Computed values

iron diantimonide (FeSb2) (space group No. 58) was studied in SevenNet-0 (machine-learned potential), where its enthalpy of formation equals -0.1 eV per atom. Experimentally, it has a formation enthalpy of -15.1 kJ/mol (298 K).
Within PBE+D3(BJ), a neutral S vacancy in ZrTi2SSe5 (space group No. 156) (supercell of 36 atoms) is found to have an electronic density of states near the Fermi level (within about 0.4 eV) of 0.367 states/eV per atom.
S-site As (next to 3 Mo) in ZrMoS4 (space group No. 187) (substitution level 1/16) was studied in PBE+D3(BJ), where its energy of substitution equals 1.5 eV.
A two-dimensional structure of GaInSSe (space group No. 160) (thickness of 4 layers) was studied in PBE+D3(BJ), where its calculated VBM–CBM gap equals 0.8 eV.
Within LDA, Ge2SiN4 (space group No. 160) is found to have an atomic volume of 9 Å^3/atom.
Within PET-OMAD-S (machine-learned potential), InAl7Sb7As (space group No. 8) is found to have an incompressibility of 51 GPa.
Br substituting for S (next to 3 Mo) in WMoS2Te2 (space group P3m1) (1 in 8) was studied in r2SCAN+rVV10 (remark: doubtful: it includes the strain energy of another functional's geometry), where its energy of substitution equals 1.0 eV.
A neutral Cu vacancy in CuZrSi2 (space group No. 129) (supercell of 32 atoms) was studied in GGA-PBEsol, where its mean radial shift ⟨Δr⟩ of the defect's first neighbours (negative if inward) equals -0.059 angstrom and its maximum host-atom displacement equals 0.179 angstrom.